Calculated properties

Crystal & Space group & Case & Method & Calculated band gap [eV] & observed \\
\hline
O5SrV2 & Cccm, orthorhombic & - & r2SCAN+U & 0.9 & - \\
CoHf2Se6 & P-31m, trigonal & - & r2SCAN+rVV10 & 0.0 & - \\
AgLuSrTe3 & Cmcm, orthorhombic & - & an optimally tuned hybrid with spin-orbit coupling & 1.5 & - \\
CNiV & Pmma, orthorhombic & - & r2SCAN meta-GGA & 0.0 & - \\
Cs7LiGe8 & Pa-3 & - & HSE06 hybrid DFT & 1.7 & - \\
Cs4BiB3N6 & Im-3m & - & HSE06 hybrid DFT & 0.0 & - \\
HfMn2Be3 & P6/mmm & - & r2SCAN meta-GGA & 0.0 & - \\
AlInMgO4 & Pnma, orthorhombic & - & r2SCAN meta-GGA & 3.1 & - \\
Cd(OH)Cl & P3m1 & - & r2SCAN+rVV10 & 3.0 & - \\
NO2YZr & P6_3cm, hexagonal & - & HSE06 hybrid DFT & 3.2 & - \\
P2Se12Sr4Y2 & P-1, triclinic & - & r2SCAN meta-GGA & 1.7 & - \\
SrO (strontium oxide) & R3m, rhombohedral & - & r2SCANh & 4.3 & SrO (Fm-3m): band gap = 5.7 eV \\
CaIrO4 & C2/c, monoclinic & - & r2SCAN meta-GGA & 0.2 & - \\
Cu2MgSe3SiTe & Cm, monoclinic & - & HSE06 hybrid DFT & 1.8 & - \\
V2O5 & Pnma & - & r2SCANh & 3.3 & V2O5 (Pmmn): band gap = 2.23 eV \\
MgB2O4 (magnesium metaborate) & C2/c, monoclinic & - & HSE06 hybrid DFT & 8.8 & - \\
Cr2MnGe & Fm-3m & no spin & r2SCAN meta-GGA & 0.0 & - \\
Fe6La4O15 & Cm, monoclinic & - & r2SCAN meta-GGA & 1.5 & - \\
BaIr5B3 & C2/c & - & r2SCAN meta-GGA & 0.0 & - \\
CaVC & Pnma & - & r2SCAN meta-GGA & 0.0 & - \\
Sc3RhB2 & Pmmm & - & r2SCAN meta-GGA & 0.0 & - \\
Rb2SnIrO6 & Fm-3m & - & HSE06 hybrid DFT & 1.5 & - \\
TiB4O8 & Pnma & - & HSE06 hybrid DFT & 3.9 & - \\
CaTe5Ti2 & C2/m, monoclinic & - & r2SCAN meta-GGA & 0.0 & - \\
BCsPb2Se4 & R3, rhombohedral & - & HSE06 hybrid DFT & 1.2 & - \\
Hf2N2S & P-3m1, trigonal & - & evGW0 & 2.0 & - \\
TiIn2Sn & P-62m & no spin & r2SCAN meta-GGA & 0.0 & - \\
Cs2MnTe2 & Ibam, orthorhombic & - & HSE06 hybrid DFT & 3.2 & - \\
CuAlN2 & I-42d & - & HSE06 hybrid DFT & 0.4 & - \\
FO3SrV & Pnma, orthorhombic & - & r2SCAN meta-GGA & 2.6 & - \\
Rh(NO2)3 & R-3 & - & r2SCAN meta-GGA & 2.2 & - \\
α-magnesium orthosilicate & - & - & HSE06 hybrid DFT & 6.7 & band gap = 8.7 eV (forsterite, 300 K, normal-incidence specular reflectance) \\